Calculated properties

DFT (PBEsol) predicts that As₂Cr₂I₂V (space group C2/m) (biaxially strained by -1% in the (001) plane) has a longest distance from As to its first shell of neighbours of 2.484 Å and a strain normal to the (001) plane of 0.902 %.

DFT (PBE) gives AsNi₂PS₂ (space group P2₁) (biaxially strained by -1% in the (001) plane) a longest distance from As to its first shell of neighbours of 2.395 Å and a strain normal to the (001) plane of 0.666 %.